Calculated properties

Crystal  Case  Theory  Remark  Result
thermal atomic layer deposition of ZrSi2 on Si-terminated ZrSi2(021) (cell setting c < a < b) using ZrF4 followed by Si2H6  doses: 10 Pa for 2 s then 100 Pa for 10 s, with 5 s purges  a mean-field microkinetic model on optB88-vdW//rev-vdW-DF2 (worse than guessing on published processes)  this model missed its lab check; some by-products' volatility is assumed; no growth of ZrSi2; that may be false, as this functional puts deposition too far uphill  net areal density of Si atoms added per cycle at 100 °C 0.00 atoms/nm²; net areal density of Zr atoms added per cycle at 100 °C 0.00 atoms/nm²; net areal density of Si atoms added per cycle at 200 °C 0.00 atoms/nm²; net areal density of Zr atoms added per cycle at 200 °C 0.00 atoms/nm²; net areal density of Si atoms added per cycle at 300 °C 0.17 atoms/nm²; net areal density of Zr atoms added per cycle at 300 °C 0.085 atoms/nm²
thermal atomic layer deposition of TiSi2 on the Si-terminated (021) surface of C49-phase TiSi2 (lattice parameters a < c < b) using TiCl4 followed by SiH3CH3  doses: 10 Pa for 2 s then 100 Pa for 10 s, with 5 s purges  a mean-field microkinetic model on r2SCAN+rVV10//rev-vdW-DF2 (worse than guessing on published processes)  this model missed its lab check; saturation is unsure, as dense layers rebuild the surface; no growth of TiSi2, with solid C favoured; that may be false, as this functional puts deposition too far uphill  net areal density of Si atoms added per cycle at 300 °C 0.00 atoms/nm²; net areal density of Ti atoms added per cycle at 300 °C 0.00 atoms/nm²; net areal density of Si atoms added per cycle at 400 °C 0.00 atoms/nm²; net areal density of Ti atoms added per cycle at 400 °C 0.00 atoms/nm²